Calculated properties

At the DFT-r2SCAN level, tetragonal Ca2Cu3InGa4 (#115) shows an electronic density of states near the Fermi level (within about 0.4 eV) of 0.364 states/eV per atom.
According to DFT-HSE06, lithium substituting for silver (LiAg) in tetragonal Pt6AgSn (#123) (1-in-4 replacement) has a substitution energy E_sub of -1.79 eV.
At the r2SCAN+D3(BJ)+SOC level, the (010) surface of Hf2N (Pnnm) (10.9 Å film) shows a vacuum work function of 3.70 eV.
At the DFT (LDA) level, neutral hydrogen at an interstitial site (H_i) in trigonal Zr6ZnSb2 (#157) (27-atom cell, chemical potentials of the pure elements) (remark: doubtful: it includes the strain energy of another functional's geometry) shows a defect formation energy of -1.15 eV.
At the DFT-r2SCAN level, neutral cobalt on the nickel site (CoNi) (site 1 of 2) in orthorhombic Co5Ni2Ga (#38) (32-site supercell) shows an electronic density of states near the Fermi level (within about 0.4 eV) of 0.792 states/eV per atom, a degree of spin polarisation around EF of -61.02 %, a total spin magnetic moment of the cell of 40.39 μB and a maximum site-projected spin moment of 1.991 μB.
According to BEEF-vdW, the (10-11) surface of La4Zn2In (R-3m) (8.9 Å film) (remark: doubtful: it includes the strain energy of another functional's geometry) has a surface energy per unit area of 0.87 J/m^2.
According to DFT-HSE06, the (001) surface of TiIn (Pmma) (10.2 Å film) has a calculated bandgap energy of 0.00 eV.
At the DFT-r2SCAN level, the (010) facet of triclinic CsVSSe2 (#2) (film thickness 13.1 Å) shows a surface energy per unit area of 0.29 J/m^2.
At the DFT-HSE06 level, rhombohedral CuCNSe (#160) shows a conduction-band effective mass of 0.45 mₑ.
According to r2SCAN+D3(BJ), a freestanding sheet of monoclinic RhPoBr (#12) (1L nanosheet) has an energy of cleavage of 0.38 J/m^2.
At the DFT-HSE06 level, monoclinic Ti5FeN6 (#12) (remark: not the ground state) shows a net magnetic moment μ of 0.39 Bohr magnetons per atom.
At the r2SCAN+rVV10 level, the (100) surface of AlB5N6 (C2) (11.9 Å film) shows an IP of 7.13 eV.
According to DFT-PBEsol, monoclinic In2V2O7 (#12) has a unit cell dimension a of 6.319 Å, a b-axis length of 9.149 Å, a c-axis length of 5.135 Å, a ρ of 5.038 g cm⁻³, a mean nearest-neighbour (NN) spacing of 1.852 Å and a conventional unit-cell parameter β of 100.0 °.
At the DFT-r2SCAN level, the (001) facet of orthorhombic ZrPd2Cu (#59) (film thickness 9.7 Å) shows a vacuum work function of 3.81 eV.
At the DFT (LDA) level, tetragonal RhPdNi2Ge2 (#99) shows an electronic density of states near the Fermi level (within about 0.4 eV) of 0.462 states/eV per atom.
At the optPBE-vdW level, the (100) surface of SrLaNiO4 (I4mm) (9.5 Å film) shows an electronic density of states near the Fermi level (within about 0.2 eV) of 0.288 states/eV per atom and a maximum site-projected spin moment of 0.950 μB.